Calculated properties

With r²SCAN, we obtain for Y$_2$ZnS$_4$ thiospinel a volume per atom of 23.6 Å³/atom.

With r2SCAN, we obtain for 580 °C-grown Ge with 10^16.1/cm³ Al doping a log₁₀ of the free-hole density n$_h$ in cm⁻³ of 18.15, an acceptor ionisation energy of 0.00709 eV and a supersaturation (μ − μ$_{sat}$) of -1.27 eV.

Calculations on Er$_2$ScNi$_2$ (#127) with r²SCAN yield a volume per atom of 19.9 Å³/atom.

Calculations on the (110) surface of zinc-blende ZnSe with r2SCAN+rVV10 yield a surface energy of 0.56 J/m². When it is measured, the surface energy is 0.6 J/m² ((110) face, fracture energy, fracture experiments).

With PET-MAD, on a structure that it relaxed and DFT didn't, we obtain for the (101) surface of ZrRhSi (#62) an adsorption energy of atomic hydrogen with the structure optimized and evaluated by a machine-learning potential of -1.01 eV, an E$_{ads}$(CO) from MLIP relaxation of -2.37 eV and a difference in adsorption energies (H minus CO) from geometry optimisation with a machine-learned force field of 1.36 eV.

With r2SCAN+rVV10, we obtain for Pd$_5$AgTe$_2$ (#139) an enthalpy of formation of -0.19 eV/atom.

Calculations on ε-Cu3Sb (Pmmn) with r²SCAN yield an enthalpy of formation of 0.10 eV/atom. Measurements on Cu3Sb (phase not stated) find a formation enthalpy of -0.0271 eV/atom (298 K).

Calculations on AlPO4 (Cmcm) with NEVPT2 yield a position of the Cr³⁺ ⁴T_2 absorption band of 1.91 eV and a position of the Cr³⁺ ⁴T_1(⁴F) absorption band of 3.06 eV.

With HSE06, we obtain for MgBe2N2 (P-3m1) a theoretical VBM–CBM gap of 5.40 eV.

With r²SCAN, we obtain for Na$_2$NiO$_2$ (#36) (metal: Na) an onset voltage of reduction relative to sodium of 0.61 V, a gravimetric sodium storage capacity in the initial reduction step of 392 mAh/g, an oxidation potential vs. Na metal of 1.29 V and a theoretical Na capacity of the first oxidation plateau of 98 mAh/g.

With r²SCAN, we obtain for Ta$_2$Au (#67) a volume per atom of 17.8 Å³/atom.

Calculations on BaPdZn (#194) with a learned potential, on a structure that the potential relaxed and DFT didn't yield a MLIP-relaxed volume (no DFT relaxation) of 25.92 Å³/atom, a MLIP formation energy (MLIP-relaxed structure, no DFT relaxation) of -0.537 eV/atom and an energy relative to competing phases from a machine-learning potential, on a geometry optimized with the potential but not with DFT of -16 meV per atom.